DFT results

At the LAK on r2SCAN geometries level, an O atom (of a hydroxyl; neighbours Zn at 2.04 Å (which has 4 O), In at 2.19 Å (6 O), In at 2.33 Å (5 O); H at 0.986 Å; 0.99 Å from the defect) at interstitial H (charge -1; as a hydroxyl; nearest metals Zn at 2.5 Å, In at 2.7 Å, Ga at 2.8 Å, In at 2.8 Å and In at 3.0 Å) in amorphous In-Ga-Zn oxide (In:Ga:Zn = 1:3:2) (remark: such values missed their lab check; a learned potential made the glass; metals trap two of the electrons, and in HSE06 such forms are almost never as stable as charge +1; includes a lasting rearrangement of the glass) shows a quadrupole coupling C_Q of ¹⁷O of -5.65 MHz and a field-gradient asymmetry η of 0.14. According to HSE06 on r2SCAN geometries, an O atom (bonded to 2 In and 1 Ga; 3.63 Å from the defect) at interstitial H (charge +1; as a hydroxyl; nearest metals In at 2.5 Å, In at 2.7 Å, In at 2.7 Å, Ga at 2.8 Å and Ga at 2.9 Å) in a-InGaO (In:Ga = 3:1) (remark: such values missed their lab check; a learned potential made the glass; includes a lasting rearrangement of the glass) has a quadrupole coupling C_Q of ¹⁷O of 5.00 MHz. According to HSE06-D3(BJ) on r2SCAN+rVV10 geometries, a parallel bilayer of H-MoTe2 in AbA AbA stacking (at +4% biaxial strain, sites lettered from the bottom, anions in capitals) (remark: not checked against measurements; sensitive to the layer spacing, which this method didn't relax) has an energy relative to AbA BcB stacking of 205.90 meV per unit cell. At the ωB97M-V//ωB97X-D3(BJ) level, the gas-phase dissociative ionization e⁻ + FeH(CO)2 → FeH(CO) + CO⁺ + 2 e⁻ (remark: not checked against measurements; a ground state's spin is unsure) shows a thermochemical threshold energy at 0 K of 14.88 eV. According to PBEsol on HSE06 geometries, B on Si's site next to Sn on Si's site in α-quartz SiO2 (P3221) (charge 0, spin 1/2, about C1 symmetry, nucleus: Si with 4 O at 1.60 to 1.62 Å, 3.44 Å from the atom with the most spin) (remark: the isotropic part lacks core polarization) has an isotropic ²⁹Si hyperfine coupling a of 1.96 MHz and an axial ²⁹Si hyperfine coupling b (A∥ = a + 2b) of -0.30 MHz. According to DD-PBE0, N_O in amorphous In-Zn oxide (In:Zn = 5:1) (3-fold O site, pre-defect distances 1.87/1.91 Å to Zn and 2.03 Å to In) (remark: a learned potential made the glass; not checked against measurements, and a related check on crystals missed; one site in one model) has a reaction energy of filling the O vacancy (negative if favourable) (from ½N2, charge 0 when empty and -1 when filled, Fermi level at the conduction band minimum) of 1.52 eV and a reaction energy of filling the O vacancy (negative if favourable) (from ½N2, charge +2 when empty and -1 when filled, Fermi level at the conduction band minimum) of 1.34 eV. According to B2GP-PLYP-D3(BJ)//ωB97X-D3(BJ), the gas-phase dissociative ionization e⁻ + ScH(OMe)2 → ScH(OMe) + OCH3⁺ (rearranged) + 2 e⁻ (remark: not checked against measurements) has a thermochemical threshold energy at 0 K of 12.33 eV. At the DFT (r2SCAN) level, Co substituting for Al at the Σ5 (310)[001] symmetric tilt grain boundary in CsCl-type NiAl (most stable site, one solute atom per 0.78 nm²) shows a shortest Co-Al distance from the solute of 2.37 Å, a shortest Co-Ni distance from the solute of 2.47 Å, a Hirshfeld magnetic moment of the Co solute of 1.76 μB and a Voronoi volume of the Co solute of 13.0 Å³. According to LC-ωPBE-D3(BJ)/SMD//B3LYP-D4, H3O⁺-mediated Ga–As bond hydrolysis in Ga(OH)2(H2O)–AsH2 (GaAs cluster model) in aqueous solution (3 additional explicit water molecules, 1 M etchant, hydrolysis) (remark: this method missed its lab check; includes the metal's uptake of water; the metal may hold too few waters) has a Gibbs energy of the reactant complex relative to the separated reactants (25 °C) of -6.7 kJ/mol, a Gibbs energy of the first transition state relative to the separated reactants (H transfer, 25 °C) of 48.9 kJ/mol, a Gibbs energy of the intermediate relative to the separated reactants (with the bond whole and no new group other than water on the metal, 25 °C) of -0.5 kJ/mol and a Gibbs energy of the product complex relative to the separated reactants (25 °C) of 0.7 kJ/mol. At the harmonic transition-state theory on r2SCAN+rVV10//rev-vdW-DF2 level, N,N'-dimethylacetamidinate (Me-amd) dissociation Al(Me-amd)(C2H5)2* → Al(C2H5)2* + Me-amd* on Al/Ir-terminated IrAl(110) (Me-amd: N,N'-dimethylacetamidinate) (remark: the same calculation in rev-vdW-DF2 missed its lab check on barriers) shows a log10 of the forward rate constant in s⁻¹ (200 °C) of 11.9, a log10 of the forward rate constant in s⁻¹ (300 °C) of 12.2, a log10 of the forward rate constant in s⁻¹ (400 °C) of 12.4, a log10 of the backward rate constant in s⁻¹ (300 °C, per site at unit coverages) of 8.9 and a log10 of the reaction probability per collision from the gas (300 °C) of 0.0. According to HSE06//r2SCAN+rVV10, the reaction F(g) → F(surface) on initially bare Si0.5Ge0.5(100), with buckled dimers (p(2×2)), after adsorbing 4.9 F per nm² (in-plane supercell area: 1.23 nm2) (remark: r2SCAN+rVV10 missed its lab check on metals; a rebuilt layer, which a real surface needn't reach; one random arrangement of the alloy) has a mean reaction energy (from zero up to this coverage) of -5.14 eV. According to r2SCAN + Boltzmann transport with a constant mean free path, LiRuGa2 (Fm-3m) (r2SCAN structure) (remark: this method missed its lab check; the mean Hall coefficient's sign depends on the scattering that is assumed) has an ordinary weak-field Hall coefficient at 295 K (negative if electron-like) of -0.512 ×10⁻¹⁰ m³/C. At the LAK on r2SCAN geometries level, an O atom (bonded to 2 Ga and 1 Zn; 3.92 Å from the defect) at an O vacancy holding one H (charge +1; as H on metal; the missing O was bonded to 1 In and 2 Ga; nearest metals Ga at 1.8 Å, In at 1.9 Å, Ga at 2.2 Å, Ga at 3.6 Å and Ga at 3.7 Å) in amorphous In-Ga-Zn-O (In:Ga:Zn = 1:2:1) (remark: such values missed their lab check; a learned potential made the glass; includes a lasting rearrangement of the glass) shows a quadrupole coupling C_Q of ¹⁷O of 3.83 MHz. According to RPBE//rev-vdW-DF2, scission of surface-bound Rh(CH2CHCH2)(CO)2 into surface-bound Rh(CO)2 and CH2CHCH2 on Rh(111) (remark: this method puts whole depositions too far uphill) has a reaction energy (each species adsorbed separately) of 0.23 eV. At the hybrid DFT (HSE06) level, Sn3AuBa (I4mm) (at the r2SCAN equilibrium geometry) shows a product ρλ of resistivity and mean free path (constant mean free path, along a) of 19.2 ×10⁻¹⁶ Ω m², a product ρλ of resistivity and mean free path (constant mean free path, along c) of 87.1 ×10⁻¹⁶ Ω m² and a product ρλ of resistivity and mean free path (constant mean free path, from the conductivity's mean over directions) of 26.0 ×10⁻¹⁶ Ω m². At the r2SCAN+rVV10//rev-vdW-DF2 level, the reaction NH* → H* + N* on Co/Si-terminated CoSi(100) (remark: not checked against measurements; the energy of spin polarization is rev-vdW-DF2's; the slab's lower magnetic state isn't used) shows a reaction energy (each species adsorbed separately) of 0.58 eV. According to r2SCAN+rVV10, the reaction [C6H5N]H* + WF6 → [C6H5N]WF5* + HF at a full inhibitor layer of aniline (bound by aniline → C6H6N* + ½ H2; 4.5 per nm²), less one molecule per cell, on bare TiN(100) (1.78 nm² cell) (remark: not checked against measurements; the top may be a constrained point on the way into the layer) has a transition-state energy (relative to the separated reactants) of -0.26 eV. At the LAK on r2SCAN geometries level, an In atom (bonded to 5 O at 2.09 to 2.28 Å) in a-InZnO (In:Zn = 1:1) (non-defective cell, melt-quench realization 2) (remark: such values missed their lab check, which had only other elements; a learned potential made the glass) shows a quadrupole coupling C_Q of ¹¹⁵In of 241 MHz. According to r2SCAN+rVV10, pyridine adsorbed on Ru(0001), with a full layer of H in fcc hollows (undissociated, 0.99 molecules/nm²) has a net Bader charge on the adsorbate of 0.01 e and a work function change on adsorption of -0.23 eV. According to r2SCAN+rVV10, ZrO2 in the monoclinic P21/c phase, Al substituting on 3.12% of cation sites and F on 1.56% of anion sites (fully relaxed, single Zr31AlO63F SQS) has a mean static permittivity (at fixed strain) of 19.4, a lowest principal static permittivity (at fixed strain) of 16.0, a middle principal static permittivity (at fixed strain) of 20.6 and a highest principal static permittivity (at fixed strain) of 21.7. At the r2SCAN + T-matrix and Boltzmann transport level, tin at the indium position (SnIn) in bixbyite diindium trioxide (In(S6) site, q = +1, without phonon-carrier scattering, n_def = 1e20 cm⁻³, T = 300 K, RTA) (remark: this method missed its lab check on dopants that give free carriers; the defect's scattering is probably a little low) shows a phonon frequency (below which 50% of the heat is carried) of 1.6 THz and a phonon mean free path (below which 50% of the heat is carried) of 120 nm. At the transition-state theory with Eckart tunneling on CCSD(T)//ωB97X-D3(BJ) level, the reaction of SiH3N(CH3)2 with CH3OH to form SiH3OCH3 and HN(CH3)2 in the gas phase (remark: the same calculation in ωB97M-V missed its lab check on rates) shows a log10 of the rate constant in cm³ molecule⁻¹ s⁻¹ (100 °C, high-pressure limit) of -22.6, a log10 of the rate constant in cm³ molecule⁻¹ s⁻¹ (200 °C, high-pressure limit) of -21.0, a log10 of the rate constant in cm³ molecule⁻¹ s⁻¹ (300 °C, high-pressure limit) of -19.9 and a log10 of the rate constant in cm³ molecule⁻¹ s⁻¹ (400 °C, high-pressure limit) of -19.1. According to HISS, interstitial H in non-crystalline Ga2O3 (180-atom cell, configuration 8, Fermi energy at the conduction band edge, ½H2 reference) (remark: a learned potential made the glass; not checked against measurements; includes a lasting rearrangement of the glass) has a formation energy at the most stable site (charge -1, as a hydroxyl beside two trapped electrons) of 0.33 eV. At the HSE06 (relaxed in HSE06) level, F occupying the oxygen site in amorphous 1:3:6 In-Ga-Zn oxide (on a host O site, original nearest neighbours Ga (1.87 Å), Ga (1.95 Å), Zn (1.99 Å) and Zn (2.33 Å)) (remark: a learned potential made the glass; not checked against measurements; one site in one model) shows a transition level below conduction band (+1/-1) of -0.41 eV.